Computed values

When the elementary step Ru(acac)2(CO)2* → Ru(acac)2(CO)* + CO* on Ru(0001) with 5.0 O nm⁻² preadsorbed (1.59 nm² cell, acac: acetylacetonate) is calculated with RPBE//rev-vdW-DF2 (remark: any barrier to entering the layer is left out), the transition-state energy referenced to the vapour-phase reactant is 1.29 eV.
We ran RPBE//rev-vdW-DF2 on the decomposition of surface-bound CH4 to surface-bound CH3 and hydrogen adatom on Ir(100) and found that its transition-state energy referenced to the vapour-phase reactant is 0.75 eV.
We ran r²SCAN+rVV10//rev-vdW-DF2 on the reaction BH3* → BH2* + H* on Mo(110) precovered with 2.7 N(CH3)2 per nm² (1.12 nm² cell) (remark: the same calculation in rev-vdW-DF2 missed its lab check on clean surfaces' barriers; any barrier to entering the layer is left out) and found that its transition-state energy referenced to the vapour-phase reactant is -2.98 eV.
When the elementary step Rh(acac)(CO)2* → Rh(CO)2* + acac* on Rh(211) predosed with Al to 5.6 per nm² (1.78 nm² cell, acac: acetylacetonate) is calculated with optB88-vdW//rev-vdW-DF2 (remark: the same calculation in rev-vdW-DF2 missed its lab check on clean surfaces' barriers; the barrier may be too high, as the path starts above the reactants' lowest state; further bonds break past the saddle), the transition-state energy referenced to the vapour-phase reactant is -3.91 eV.